{"formula": "gas-phase protolysis WH2Cp2 + CH3C(O)OH → WH(CH3C(O)O)Cp2 + H2", "xc": "ωB97X-D3(BJ)", "distance between the W and H atoms of the reacting bond in the first reactant [Å]": 1.70, "Mayer bond order (MBO) of the reactive W–H bond in the first reactant": 0.90, "Hirshfeld partial charge on the W atom of the first reactant [e]": 0.17, "d(H–O) of the reacting bond in the second reactant [Å]": 0.97, "Mayer bond order of the reacting H-O bond in the second reactant": 0.95}